Q: What does r2SCAN give for Li on Ge's site in diamond-cubic Ge (space group Fd-3m) (charge -1, 2 unpaired electrons) (remark: rough, as its electronic state depends on the k-points; rough, as an atom is too loosely held to be harmonic)?
A: The stretching force constant between Li and Ge (the nearest Ge) is 4.5 eV/Å² and the stretching force constant between Li and Ge (the 2nd to 4th nearest Ge) is 3.0 eV/Å².